First-principles data

## MgHg2Zn2S5 (I-4m2)
HSE06 hybrid DFT results
remark: without LO-TO splitting
ω_max(Γ): 380 1/cm

## Ti4TaIr3 (I4/mmm)
DFT (PBEsol) results
calculated energy gap: 0.00 eV

## Ge3Si2C3 (Fmm2)
PET-OMat-S (machine-learned potential) results
formation energy from the elements: 0.31 eV/atom

## Nb10CoIr (C2/m)
DFT (PBEsol) results
remark: doubtful: the cell and its end members may not have kept one structure
mixing enthalpy with respect to Cmmm Nb5Ir and Cmmm Nb5Co: -1.304 meV per atom

## CaIrAl3 (I4mm)
DFT (PBEsol) results
c-axis resistivity scaling figure of merit (ρ0λ): 12.31 10⁻¹⁶ Ω m²

## Ta2Pb2CGe3 (Pmm2)
DFT (PBEsol) results
volume per atom: 24.1 A^3/atom

## Sr2AgAuCu2Si4 (C222)
vdW-DF-cx results
volume per atom: 18.4 A^3/atom

## AgScGeS4 (I-4)
HSE06 hybrid DFT results
calculated minimum direct band gap: 2.837 eV

## CdSnGeZnO4 (Pm)
DFT (PBEsol) results
remark: doubtful
static dielectric constant ε0: 22.3

## TaRhPt2 (P4/mmm)
HSE06 hybrid DFT results
DOS within ~0.2 eV of EF: 0.140 states/eV per atom

## Tl2GeClBr3 (Immm)
HSE06 hybrid DFT results
lowest q = 0 optical phonon frequency ν_opt (minus sign if imaginary): -128.3 1/cm

## NaTaF6 (sodium hexafluorotantalate) (P4_2/mcm)
r2SCAN meta-GGA results
mean high-frequency relative permittivity: 2.107
mean long-wavelength refractive index: 1.452
birefringence n∥ − n⊥ relative to the optic axis: 0.006